{"formula": "monoclinic HfMg2O4", "sg": "C2/m", "xc": "TPSS", "electron effective mass [m_e]": 0.52}